First-principles data

Formula; Functional; Remark; Result
amorphous Ge40Te35S25; r²SCAN with HSE06's shift; "a learned potential made the glass; this method failed a lab check: Tauc gap, between like materials"; calculated Tauc gap 0.533 eV
a-SiO₂–Al₂O₃–BaO–Y₂O₃ (71.7 mol% SiO₂, 12.1 mol% Al₂O₃, 12.7 mol% BaO, 3.5 mol% Y₂O₃); r²SCAN with HSE06's shift; a learned potential made the glass; "calculated Tauc gap 6.72 eV; n (λ = 633 nm) 1.565"
a-ZnO–B₂O₃–SiO₂ (49.7 mol% ZnO, 24.2 mol% B₂O₃, 26.1 mol% SiO₂); r²SCAN with HSE06's shift; a learned potential made the glass; "calculated Tauc gap 4.61 eV; n (λ = 633 nm) 1.630"
amorphous Sb37Ge14S49; r²SCAN with HSE06's shift; "a learned potential made the glass; this method failed a lab check: Tauc gap, between like materials"; calculated Tauc gap 1.01 eV
a-SiO₂–B₂O₃–Y₂O₃ (52.9 mol% SiO₂, 25.7 mol% B₂O₃, 21.3 mol% Y₂O₃); r²SCAN with HSE06's shift; a learned potential made the glass; "calculated Tauc gap 6.57 eV; n (λ = 633 nm) 1.669"
a-In₂O₃–SiO₂–Al₂O₃–Ga₂O₃ (45 mol% In₂O₃, 33.3 mol% SiO₂, 13.3 mol% Al₂O₃, 8.3 mol% Ga₂O₃); r²SCAN with HSE06's shift; a learned potential made the glass; "calculated Tauc gap 3.09 eV; n (λ = 633 nm) 1.877"
a-Ge₂₇Sb₄₀Te₃₃ (at.%); r²SCAN with HSE06's shift; "a learned potential made the glass; this method failed a lab check: Tauc gap, between like materials"; calculated Tauc gap 0.334 eV
a-SiO₂–ZnO–TiO₂ (63 mol% SiO₂, 19 mol% ZnO, 18 mol% TiO₂); r²SCAN with HSE06's shift; a learned potential made the glass; "calculated Tauc gap 4.77 eV; n (λ = 633 nm) 1.649"
a-Hf₀.₇₈Y₀.₂₂O₀.₈₁N₀.₇₂; r²SCAN with HSE06's shift; a learned potential made the glass; "calculated Tauc gap 3.33 eV; n (λ = 633 nm) 2.392"
a-Al₂O₃–BaO–P₂O₅ (41.6 mol% Al₂O₃, 40 mol% BaO, 18.4 mol% P₂O₅); r²SCAN with HSE06's shift; a learned potential made the glass; "calculated Tauc gap 6.15 eV; n (λ = 633 nm) 1.631"
amorphous In52Sn25Zr13W10 oxide; r²SCAN with HSE06's shift; a learned potential made the glass; "calculated Tauc gap 3.21 eV; n (λ = 633 nm) 2.115"
a-Ge₅Si₂₁Te₁₀Se₆₄ (at.%); r²SCAN with HSE06's shift; "a learned potential made the glass; this method failed a lab check: Tauc gap, between like materials"; calculated Tauc gap 1.64 eV
a-Al₂O₃–HfO₂–Sc₂O₃ (38.8 mol% Al₂O₃, 45 mol% HfO₂, 16.3 mol% Sc₂O₃); r²SCAN with HSE06's shift; a learned potential made the glass; "calculated Tauc gap 5.76 eV; n (λ = 633 nm) 1.905"
a-HfO₂–SrO–Ta₂O₅ (61.4 mol% HfO₂, 32.8 mol% SrO, 5.8 mol% Ta₂O₅); r²SCAN with HSE06's shift; a learned potential made the glass; "calculated Tauc gap 5.47 eV; n (λ = 633 nm) 1.977"
a-HfO₂-SiO₂ (molar ratio 78:22); r²SCAN with HSE06's shift; a learned potential made the glass; "calculated Tauc gap 5.68 eV; n (λ = 633 nm) 1.944"
a-Nb₂O₅–TiO₂–Al₂O₃–SiO₂ (48.8 mol% Nb₂O₅, 31.5 mol% TiO₂, 8.7 mol% Al₂O₃, 11 mol% SiO₂); r²SCAN with HSE06's shift; a learned potential made the glass; "calculated Tauc gap 4.07 eV; n (λ = 633 nm) 2.150"